Simulation summary

| Formula | System | Functional | Remark | Hf 4f7/2 binding energy (referenced to the vacuum level of the adsorbate-free surface, calibrated to one measured line) [eV] |
|---|---|---|---|---|
| non-crystalline HfO₂ carrying 6.7 OH per nm² of surface | surface Hf atom (bonded to 6 O, and to N of the adsorbate; 3.2 Å below the adsorbate-free surface's top heavy atom) beside intact adsorbed trimethyl(pyrrolidino)silane, coverage 0.84 per nm² | r2SCAN ΔSCF on r2SCAN+rVV10 geometries | its lab check passed, but had no case like this; one small patch, and a learned potential made the glass; its calibration, in a metal, may not carry over; less sure for a transition metal in a compound | 20.81 |